Simulation summary

* D023 hafnium trialuminide: PBEsol + SOC resistivity rise at 300 K 0.39 % per K, resistivity at 77 K 1.3 μΩ cm, resistivity of 8nm wire along best of three axes at 300 K 28 μΩ cm, current weighted mean free path at 300 K 16 nm, Drude lifetime at 300 K 20 fs, electronic thermal conductivity by Wiedemann Franz at 300 K 62 W/(m K)